Computed values

rev-vdW-DF2 predicts that 2H-SnS2 in P-3m1 (-1% uniaxial strain along [1-100]) has a strain energy per atom of 0.861 meV/atom and a longitudinal stress in uniaxial tension (+) or compression (−) of -1.115 GPa.
PET-OMAD-S (machine-learned potential) predicts that SrCaZnAs₂ in Cmc2₁ (+1.6% (100) biaxial strain, out-of-plane dimension fixed) has a strain energy per atom of 3.685 meV/atom and a mean in-plane stress (negative in compression) of 1.468 GPa.